Computed values

compound, system, method, remark, result
4H-SiC (P63mc) with Ti on 6.25% of the C sites (3.0×10²¹ cm⁻³), "periodic array of neutral dopants, site beside 4 Si (quasi-cubic), at the undoped r2SCAN lattice, site symmetry m, no spin-orbit coupling", LAK on r2SCAN geometries, not checked against measurements; the structure may be peculiar to so small a cell; the conduction band edge is ill-defined, "shift of the fourth-lowest sublevel of the split conduction band minimum upon doping 0.021 eV; spectral weight, fourth-lowest split CBM level 8 %; shift on doping of the fifth-lowest level into which the conduction band edge splits 0.638 eV; spectral weight of the fifth-lowest level into which the conduction band edge splits 8 %"
2H-WS2 (P63/mmc) with Cl on 6.25% of the S sites (2.3×10²¹ cm⁻³), "bulk layered crystal, periodic array of neutral dopants, at the undoped r2SCAN+rVV10 lattice, site symmetry 3m, no spin-orbit coupling", HSE06 on r2SCAN+rVV10 geometries, "not checked against measurements; another form is close in energy, and other methods may prefer it", "shift of the fourth-lowest sublevel of the split conduction band minimum upon doping 0.073 eV; spectral weight, fourth-lowest split CBM level 8 %"